At the harmonic transition-state theory on rev-vdW-DF2 level, SiHF* → SiH* + F* on Si-terminated C54-TiSi$_2$(111) (17.6 preadsorbed Si/nm²) (1.36 nm² cell) (remark: this method missed its lab check on clean surfaces' barriers; the surface itself rearranges; the layer rearranges into a lower form than its reference; an adsorbed state may be short-lived; the layer has a lower arrangement that the search missed; the search may have missed a lower arrangement of the layer) shows a log10 of the reverse rate coefficient in s⁻¹ per surface site at 300 °C, for unit coverages of the reacting species of 3.5.
According to harmonic transition-state theory on RPBE//rev-vdW-DF2, the elementary step CNH$_2$* → NH$_2$* + C* on Al$_3$Ta(110) with Al termination has a log10(k$_f$/s⁻¹) at 200 °C of 5.2, a log10(k$_f$/s⁻¹) at 300 °C of 6.6 and a log10(k$_f$/s⁻¹) at 400 °C of 7.6.
According to r2SCAN+rVV10, the removal of one surface atom as MoBr5(g) on Mo(110) + 7.2 Br/nm² (adsorbed on the bare surface) (0.84 nm² cell) (remark: not checked against measurements; an upper bound) has a removal energy at the easiest site found, with any ligands taken from the surface of 11.98 eV.
According to harmonic transition-state theory on optB88-vdW//rev-vdW-DF2, the reaction (MeCp)* + O* → cyclo[C(CH2)CHCHCHCH]* + OH* on Pt(111) (remark: the same calculation in rev-vdW-DF2 missed its lab check on barriers; the barrier may be too low, as DFT didn't follow the whole path) has a log10 of the forward rate constant in site⁻¹ s⁻¹ at 200 °C and unit coverages of 4.9, a log10 of the forward rate constant in site⁻¹ s⁻¹ at 300 °C and unit coverages of 6.2, a log10 of the forward rate constant in site⁻¹ s⁻¹ at 400 °C and unit coverages of 7.2 and a log10 of the reverse rate coefficient in s⁻¹ per surface site at 300 °C, for unit coverages of the reacting species of 3.7.
According to PBEsol, a Si$_{\mathrm{Co}}$ center in B20 cobalt monosilicide in No. 198 (remark: not checked against measurements) has a lowest principal elastic dipole moment (positive sign: defect expands the lattice) of 7.7 eV, an intermediate principal elastic dipole component (sign convention: positive = expansive) of 7.7 eV and a largest principal value of the elastic dipole tensor (positive for lattice expansion) of 10.4 eV.
At the transition-state theory on r2SCAN+rVV10 level, the reaction O-WF5* + ZnEt2 → O-WEtF4* + ZnEtF (ligand swap with a co-reactant; following O-H* + WF6 → O-WF5* + HF; the grafted W is bonded to one O of the surface) on low-cristobalite SiO$_2$(101) with 4.9 single silanol groups per square nanometre (1.63 nm² cell) (remark: not checked against measurements; a higher saddle may lie on the way; the products lie above the transition state) shows a log10 of the rate coefficient in s⁻¹ for crossing the barrier out of the adsorbed state at 100 °C of 4.9, a log10 of the rate coefficient in s⁻¹ for crossing the barrier out of the adsorbed state at 200 °C of 6.3, a log10 of the rate coefficient in s⁻¹ for crossing the barrier out of the adsorbed state at 300 °C of 7.2 and a log10 of the rate coefficient in s⁻¹ for crossing the barrier out of the adsorbed state at 400 °C of 7.9.
At the CCSD(T)//PBE0-D3(BJ) level, the gas-phase reaction Rh(cod)Cp → Rh(cyclo[CH2CH2CHCHCH2CHCHCH]) + CpH (cod: 1,5-cyclooctadiene) (remark: not checked against measurements; a ground state's spin is unsure) shows a heat of reaction, ΔH, at 298 K of 387.5 kJ mol⁻¹.
According to r2SCAN, CoSi2 in Fm-3m (fluorite-type structure, under a constant hydrostatic pressure of 8 GPa, in tension along [100], other stresses relaxed, stress and strain counted from the hydrostatic state) (remark: run without spin, though a magnetic state lies lower at the highest stress; past the first instability in r2SCAN) has a H(ε = 15%) − H(ε = 0) in tension of 98.7 meV per atom, a H(ε = 17.5%) − H(ε = 0) in tension of 130.0 meV per atom, a H(ε = 20%) − H(ε = 0) in tension of 164.8 meV per atom, a H(ε = 22.5%) − H(ε = 0) in tension of 204.1 meV per atom, a H(ε = 25%) − H(ε = 0) in tension of 248.4 meV per atom and a H(ε = 27.5%) − H(ε = 0) in tension of 297.3 meV per atom.
According to scalar-relativistic ωB97M-V, an isolated pair of neutral Ba and W atoms (lowest electronic state found, relative to the separate atoms) (remark: not checked against measurements) has an energy relative to the separated atoms at R = 0.9 Å of 500.7 eV, an energy relative to the separated atoms at R = 1 Å of 317.7 eV and an energy relative to the separated atoms at R = 1.1 Å of 204.4 eV.
According to transition-state theory with Eckart tunneling on r2SCAN-D4//ωB97X-D3(BJ), the protolytic ligand substitution of NbCl5(g) with (CH3)2NNH2(g) that produces Nb(CH3N(CH3)NH)Cl4(g) and releases HCl(g) (remark: the same calculation in ωB97M-V missed its lab check on rates; overstated, as the saddle lies below the reactants) has a log₁₀[k$_∞$(100 °C)/(cm³ molec⁻¹ s⁻¹)] of -12.8, a log₁₀[k$_∞$(200 °C)/(cm³ molec⁻¹ s⁻¹)] of -13.3, a log₁₀[k$_∞$(300 °C)/(cm³ molec⁻¹ s⁻¹)] of -13.6 and a log₁₀[k$_∞$(400 °C)/(cm³ molec⁻¹ s⁻¹)] of -13.7.
According to r2SCAN, a V$_{\mathrm{O}}$-V$_{\mathrm{Zr}}$ pair in ordered Hf$_{0.5}$Zr$_{0.5}$O$_2$ in No. 7 (an ordered alloy, in its lowest form at each charge) (remark: one charge would lose its carrier to a band; not checked against measurements) has a trap level E$_t$ − E$_v$ (−3/−4) of 4.55 eV, a pressure coefficient of the energy separation from the VBM up to the (-3/-4) level of 13 meV/GPa and a pressure coefficient of the (-3/-4) transition level relative to the conduction band, as depth below the CBM of 0 meV/GPa.
According to HISS, a single N-for-O substitution in an amorphous oxide with cation composition In:Ga:Zn = 5:1:6 (at an O site originally bonded to Ga at 1.82 Å, In at 2.15 Å, In at 2.16 Å) (remark: a learned potential made the glass; not checked against measurements, and a related check on crystals missed; a single hole may be bound too weakly; one site in one model; may include the glass's own relaxation) has a trap depth E$_c$ − E$_t$ (+1/0) of 0.60 eV, a trap depth E$_c$ − E$_t$ (0/−1) of 0.43 eV, a trap level E$_t$ − E$_v$ (+1/0) of 2.51 eV and a trap level E$_t$ − E$_v$ (0/−1) of 2.68 eV.
According to ωB97M-V/C-PCM//B3LYP-D4, the aqueous cleavage of the B-O bond of B(OH)2-OPO(OH)2 (a cluster model of borophosphosilicate glass) by water (3 further explicit waters, in pure water, associative path) (remark: this method missed its lab check) has a ΔG of the reactant complex vs. separated reactants (25 °C) of -9.8 kJ mol⁻¹, a ΔG‡(TS1) vs. separated reactants (B–O formation, 25 °C) of 16.9 kJ mol⁻¹, a relative free energy ΔG of the adduct IM1 at 25 °C (separated reactants taken as zero) of 10.1 kJ mol⁻¹, a Gibbs free energy of the second intermediate (adduct) relative to the separated reactants at 25 °C of 10.6 kJ mol⁻¹, a Gibbs free energy of TS3 (B-O bond cleavage) relative to the separated reactants at 25 °C of 8.9 kJ mol⁻¹ and a Gibbs free energy change from the separated reactants to the product complex at 25 °C of -25.1 kJ mol⁻¹.
At the optB88-vdW//rev-vdW-DF2 level, AlClF(ads) on RuAl(100) with Al termination (remark: the same calculation in rev-vdW-DF2 missed its lab check) shows an energy of formation from Al(s), HCl(g), HF(g) and H$_2$(g) of -3.78 eV.
At the HSE06 level, a N$_{\mathrm{As}}$-V$_{\mathrm{Ga}}$ pair in GaAs (gallium monoarsenide) (charge -1, spin 1, about Cs symmetry, nucleus: As with 3 Ga at 2.44 to 2.46 Å, with the most spin, mean of 2 alike) (remark: the isotropic part lacks core polarization; in a test radical the isotropic part was over 25% off the all-electron value) shows an A$_{iso}$(⁷⁵As) of 200 MHz and a ⁷⁵As anisotropic hyperfine constant b (A∥ = a + 2b) of 74.5 MHz.
At the harmonic transition-state theory on r2SCAN+rVV10//rev-vdW-DF2 level, CH$_3$N(CH$_2$)CH$_2$CN(CH$_3$)CH$_3$* → CH$_3$N(CH)CH$_2$CN(CH$_3$)CH$_3$* + H* on Co(0001) (remark: the same calculation in rev-vdW-DF2 missed its lab check on barriers) shows a log10(k$_f$/s⁻¹) at 200 °C of 8.5, a log10(k$_f$/s⁻¹) at 300 °C of 9.2, a log10(k$_f$/s⁻¹) at 400 °C of 9.8 and a log10 of the reverse rate coefficient in s⁻¹ per surface site at 300 °C, for unit coverages of the reacting species of 7.4.